Computed values

Q: What does r²SCAN+rVV10 give for the reaction SiH2Cl2(g) + H* → SiHCl2* + H2(g) (exchange with a surface group; the two bonds swap partners) at a surface Ge atom on H-terminated Ge(111) (surface supercell of 1.25 nm²)?
A: The R(Si-Ge) in the transition-state geometry, new bond is 2.81 angstrom, the d(H–H) at the TS (bond formed) is 1.19 angstrom, the TS bond length of the Si–H bond that is cleaved is 1.64 angstrom, the TS bond length of the Ge–H bond that is cleaved is 1.84 angstrom and the lower bound on the TS imaginary frequency is 1057 cm-1.

Q: What does r²SCAN+rVV10 give for the reaction [C4H12NSi]* + Ru(chd)(CO)3 → [C4H12NSi]Ru(chd)(CO)2* + CO (Ru(chd)(CO)3 = tricarbonyl(1,3-cyclohexadiene)ruthenium) at a full inhibitor layer of bis(dimethylamino)dimethylsilane (bound by SiMe2(NMe2)2 + H* → SiC4H12N* + C2H7N; 0.7 per nm²) on methylated amorphous SiO2 (a model of SiOCH), with 2.8 Si-CH3 and 1.4 OH per nm² (1.45 nm² cell) (remark: an unconfirmed saddle; one patch of a glass that a learned potential made; the slab may have a lower form)?
A: The q_Bader of the reacting N atom at the transition state is -1.47 e, the q_Bader of the reacting Ru atom at the transition state is 0.80 e and the q_Bader of the reacting C atom at the transition state is 1.13 e.

Task: estimate the r²SCAN+rVV10 result for β-phase Si₃N₄(101̄0) with 4.5 NH₂ and 4.5 NH per square nanometre and H₂O adsorbed on it (non-dissociative adsorption, θ = 0.76 nm⁻²).
Answer: minimum H-bond length, adsorbate O-H···N (H···acceptor distance) 1.84 angstrom and largest change in O-H bond length on adsorption 0.029 angstrom

Task: estimate the HSE06 on r²SCAN+rVV10 geometries result for polar Pca2₁ orthorhombic ZrO₂ ((111) film, ε_biax = 0%, homogeneous ferroelectric switching, oxygen-crossing path, Pbcm intermediate structure).
Answer: calculated energy gap (at the transition state) 5.53 eV

Task: estimate the LAK + Boltzmann transport with a constant mean free path result for orthorhombic ScOsB₂ (Pnma, no. 62) (r²SCAN geometry, b < a < c setting) (remark: the same calculation in r2SCAN missed its lab check).
Answer: 295 K Hall concentration (unsigned, from the mean Hall coefficient) 3.96 ×10²² cm⁻³ and Hall mobility per nm of mean free path at 295 K 0.497 cm² V⁻¹ s⁻¹

Task: estimate the PBEsol ΔSCF on r²SCAN+rVV10 geometries result for a surface O atom (bonded to 3 Zn; 1.8 Å below the surface's top heavy atom; one of 4 alike) of fluorinated wurtzite ZnO(10-10), with 11.9 F per nm² (remark: its lab check passed, but had no case like this; the surface is metastable, as it has a lower form).
Answer: O 1s XPS binding energy on the vacuum scale with single-line experimental calibration 536.60 eV and O 1s binding energy shift relative to the substrate peak -0.60 eV

Task: estimate the r2SCAN result for chlorine substituting for oxygen in amorphous InGaZnO₄ (Fermi level at the conduction band edge, reference states ½Cl₂ and ½O₂, oxygen site with original nearest neighbors Ga (1.92 Å) and Zn (1.94, 1.99, 2.06 Å)) (remark: a learned potential made the glass; not checked against measurements; one site in one model; in a larger cell the conduction band may take its electrons).
Answer: formation energy at charge -1 4.04 eV

Q: What does ωB97M-V/SMD//B3LYP-D4 with 12 explicit outer waters plus a DLPNO-CCSD(T) correction found without them give for the reaction [Sn(H₂O)₅]²⁺ + C₃H₃N₂⁻ ⇌ [Sn(C₃H₄N₂)(OH)(H₂O)]⁺ + 3 H₂O in aqueous solution (ligand, in any protonation state: imidazole) (remark: the same calculation in ωB97M-V/SMD missed its lab check; the method's mean absolute error on like measurements is 2.3 log units)?
A: The binding constant expressed as log10 K at 25 °C is 17.7.

Q: What does RPBE//rev-vdW-DF2 give for the reaction Mo(NH)Br3* → Mo(HBr)NBr2* on Mo/N-terminated β-Mo2N(001) (remark: the program warned about an electronic state)?
A: The transition-state energy relative to the adsorbed reactant is 2.14 eV.

Task: estimate the RPBE//rev-vdW-DF2 result for H2 adsorbed on Ni(111) (remark: the same calculation in rev-vdW-DF2 missed its lab check).
Answer: adsorption energy, with more negative values meaning stronger binding 0.00 eV

Task: estimate the RPBE//r²SCAN+rVV10 result for the reaction O(g) → O(surface) on TiN(100) surface carrying 5.6 adsorbed oxygen atoms per nm², with no adsorbates beforehand (cell area 0.71 nm²) (remark: not checked against measurements; a rebuilt layer, which a real surface needn't reach).
Answer: avg. reaction energy, zero to current coverage -5.82 eV

Q: What does ωB97M-V/SMD//B3LYP-D4 give for the aqueous cleavage of the Si-O bond of Si(OH)-O at a corner of the prism Si6O9, on the edge between its two triangles, whose other corners bear H (a cluster model of SiO2) by water (3 further explicit waters, in pure water, associative path) (remark: this method missed its lab check)?
A: The Gibbs free energy of association of the separated reactants into the reactant complex at 25 °C is 15.6 kJ/mol, the G(TS1) − G(separated reactants) for Si–O formation at 25 °C is 46.0 kJ/mol, the Gibbs energy change from the separated reactants to the first intermediate (adduct) at 25 °C is 42.3 kJ/mol, the Gibbs energy ΔG of the 2nd intermediate (addition complex) relative to the infinitely separated reactants at 25 °C is 78.1 kJ/mol, the Gibbs free energy of the third transition state (Si–O cleavage with 2 H transfers) relative to the separated reactants at 25 °C is 96.3 kJ/mol and the Gibbs free energy of the product complex relative to the separated reactants at 25 °C is 13.2 kJ/mol.

Task: estimate the r²SCAN+rVV10 result for one Re atom on free-standing monolayer h-BN with a single B vacancy whose 3 rim atoms are replaced by O (remark: not checked against measurements; the top is a crossing of two electronic states; a trap on the path costs more to leave; assumes that the spin changes freely).
Answer: energy barrier for passing through the monolayer from the landing site 1.80 eV

Q: What does HSE06 ΔSCF give for an O atom (bonded to 2 Al at 1.87 to 1.89 Å and 2 Hf at 2.19 Å; 0.3 Å into the amorphous HfO2 from the interface) in a stack of amorphous HfO2 on amorphous Al2O3 (remark: atoms' shifts narrowly missed their lab check; one small model of the interface)?
A: The O 1s chemical shift from the average binding energy in the bulk-like region of the amorphous HfO₂ is 0.63 eV.

Q: What does r²SCAN+rVV10 give for the band of the umbrella of CH3 bonded to O (mixed with the C-C stretch of CH bonded to two C; one mode per cell) at the reacting site after the step O-H* + Hf(MeCp)2Me(OMe) → O-Hf(MeCp)2(OMe)* + CH4 on OH-terminated α-Al₂O₃(0001) with 15.3 bridging OH nm⁻² (simulation cell of 1.4 nm²) (remark: the product may have lower forms)?
A: The band composition (share of the assigned motion) is 49 %.

Q: What does r²SCAN-D4/SMD//B3LYP-D4 with 12 explicit outer waters give for the reaction of [Ag(H₂O)₄]⁺ with C₅H₇O₂⁻ in water yielding dissolved [Ag(C₅H₇O₂)(H₂O)₂] plus 2 H₂O (ligand, in any protonation state: acetylacetonate) (remark: the same calculation in ωB97M-V/SMD missed its lab check; the method's mean absolute error on like measurements is 1.9 log units)?
A: The binding constant expressed as log10 K at 25 °C is 3.3.

Task: estimate the B3LYP-D4/C-PCM result for the fifth transition state in the aqueous cleavage of the Si-N bond of Si(NH2)3-NHSi(OH)3 (a cluster model of silicon nitride) by F⁻ (3 further explicit waters, etchant at 1 mol/L, associative path; at this point: Si-N breaks).
Answer: interatomic distance r(Si-N) for the bond to the departing group 2.524 angstrom and imaginary frequency (absolute value) 111 cm-1

Task: estimate the r²SCAN+rVV10//rev-vdW-DF2 result for SiH2I2 adsorbed on Mo/Si-terminated tetragonal MoSi2(110) (remark: the same calculation in rev-vdW-DF2 missed its lab check).
Answer: adsorption energy, with more negative values meaning stronger binding -2.76 eV and energy of formation from HI(g), SiH₄(g) and H₂(g) -4.16 eV

Task: estimate the r²SCAN-D4//PBE0-D3(BJ) result for the gas-phase reaction SiMe(NMe2)3 + NH3 → SiMe(NH2)(NMe2)2 + HNMe2 (remark: not checked against measurements; the barrier from the reactants' complex may be much higher).
Answer: enthalpy of activation at 298 K (one step, relative to separated reactants) 138.0 kJ/mol

Q: What does HSE06 give for C on Ge's site in cristobalite-like GeSe2 (I-42d) (remark: the carriers may be the host's own; the host's gap may be too narrow)?
A: The (0/2−) level relative to the valence band maximum is 2.16 eV and the (0/2−) level's depth below the conduction band minimum is 0.32 eV.

Q: What does r²SCAN with semicore states give for a Zn atom (bonded to 4 O at 1.91 to 2.10 Å) in a-InGaZnO (In:Ga:Zn = 1:2:1) (sample 4, generated by quenching, no defect introduced) (remark: such values missed their lab check; a learned potential made the glass)?
A: The C_Q (e²qQ/h) of ⁶⁷Zn is -27.5 MHz.

Q: What does CCSD(T)//ωB97X-D3(BJ) give for the gas-phase dissociative electron attachment e⁻ + PMe2(NCO) → PMe(NCO)⁻ + CH3 (remark: not checked against measurements)?
A: The thermochemical reaction threshold ΔE(0 K) is 1.77 eV.

Task: estimate the ωB97M(2)//PBE0-D3(BJ) result for the gas-phase reaction Zn(iPr)2 + NH3 → Zn(iPr)(NH2) + C3H8 (remark: not checked against measurements; the barrier from the reactants' complex may be much higher).
Answer: enthalpy of activation at 298 K (one step, relative to separated reactants) 112.2 kJ/mol

Task: estimate the binary-encounter-Bethe (BEB) theory on Hartree-Fock orbitals with an ωB97M-V threshold result for gaseous InH3(NCMe) (name: (acetonitrile)trihydridoindium) (remark: not checked against measurements).
Answer: total ionisation cross section σ_ion for 70 eV electrons 11.4 Å², total ionisation cross section σ_ion for 100 eV electrons 11.1 Å², total ionisation cross section σ_ion for 200 eV electrons 8.96 Å², total ionisation cross section σ_ion for 500 eV electrons 5.41 Å² and total ionisation cross section σ_ion for 1000 eV electrons 3.33 Å²

Task: estimate the r²SCAN+rVV10 result for layered hexagonal (held flat) GaN with Sc on 16.7% of the cation sites (clamped to the wurtzite phase's (0001) plane at +1% biaxial strain, one quasi-random Ga40Sc8N48 cell) (remark: not checked against measurements).
Answer: ΔE vs. wurtzite film 395.4 meV per formula unit

Q: What does B2GP-PLYP-D3(BJ)//ωB97X-D3(BJ) give for the gas-phase dissociative electron attachment e⁻ + Rh(SiH3)(CO)4 → Rh(CO)4⁻ + SiH3 (remark: not checked against measurements)?
A: The thermochemical reaction threshold ΔE(0 K) is -0.25 eV.

Q: What does r²SCAN+rVV10 give for an inhibitor layer of CF3COOH (bound by CF3COOH → C2O2F3* + ½ H2) on clean (0001) facet of Ru (supercell area 1.57 nm², surface density 0.6 molecules per nm²)?
A: The work function φ is 5.34 eV.

Task: estimate the r2SCAN result for a substrate-free layer, 0.5 nm thick, parallel to the (100) plane of cubic Ta (Im3̄m, no. 229) (3 monolayers, 300 K, transport along [011]) (remark: not checked against measurements).
Answer: ballistic conductance per unit width 6.91 G₀/nm, ballistic electrical conductance divided by cross-section area 1.08 ×10¹⁵ S/m², ballistic conductance per area normalized to the bulk value 0.634 and (σ/τ)/(σ/τ)_bulk at equal constant τ 0.590

Task: estimate the PBEsol ΔSCF on HSE06 geometries result for an N atom (bonded to 3 Si at 1.72 to 1.75 Å; 0.0 Å from the defect's centre; 0.2 Å into the Si from the interface) at an N dangling bond (backed by two Si) (charge 0; spin moment 1 μB; 0.2 Å into the Si from the interface) in a stack of nitrided SiO₂ layer on (110)-oriented Si (remark: atoms' shifts narrowly missed their lab check; one small model of the interface; the mean of any spin-split line; the defect has rebonded away from its first site).
Answer: ΔBE (N 1s, same atom, with defect minus without) 0.08 eV

Q: What does RPBE on r²SCAN+rVV10 geometries give for (001)-oriented polar orthorhombic Hf₀.₅Zr₀.₅O₂ (space group Pca2_1) between short-circuited (110)-oriented molybdenum electrodes (8 cation planes thick, ordered alloy, bcc Mo strained to fit the film, abrupt single-domain model, polarization counted from cubic fluorite, with 1/2 O added and 1/2 H added for each outermost cation at its top interface, polarized toward the top interface) (remark: the same calculation in HSE06 missed its lab check)?
A: The Φn (P pointing away from the interface) is 1.43 eV, the φBn at the interface where P points from the film into the electrode is 1.33 eV, the hole Schottky barrier height with polarization pointing away from the interface is 2.73 eV and the p-type Schottky barrier with polarisation pointing towards the interface is 2.82 eV.

Task: estimate the r²SCAN-D4//ωB97X-D3(BJ) result for the gas-phase dissociative ionization e⁻ + HCOOH → O2CH⁺ (rearranged) + H + 2 e⁻ (parent molecule: formic acid).
Answer: thermochemical reaction threshold ΔE(0 K) 12.19 eV

Q: What does RPBE//r²SCAN+rVV10 give for the reaction Al* + F* + HCl(g) → AlCl* + HF(g) at a top Al atom (originally bonded to 5 F) on glassy AlF₃ (cell area 1.39 nm²) (remark: not checked against measurements; one site of one small amorphous model)?
A: The ΔE_rxn for the ligand-uptake step is 0.33 eV.